HSE06 on r2SCAN geometries run on melt-quenched amorphous InGaZnO₄ (quench rate 270 K/ps), In atom (bonded to 6 O at 2.15 to 2.33 Å), sample 1, generated by quenching, no defect introduced (remark: such values missed their lab check, which had only other elements; a learned potential made the glass; the sign means little, as η is near 1) finished: ¹¹⁵In quadrupolar coupling constant C_Q = 161 MHz
DFT-r2SCAN run on amorphous InGaZnO_x (In/Ga/Zn molar ratio 5/1/6), In atom (bonded to 6 O; 3.91 Å from the defect) at an O vacancy (charge +2; the missing O was bonded to 1 In and 3 Zn; nearest metals Zn at 2.0 Å, In at 2.3 Å, Zn at 2.4 Å, Zn at 2.5 Å and In at 3.6 Å) (remark: such values missed their lab check, which had only other elements; a learned potential made the glass; the sign means little, as η is near 1) finished: ¹¹⁵In quadrupolar coupling constant C_Q = -176 MHz, quadrupolar asymmetry parameter η_Q = 0.95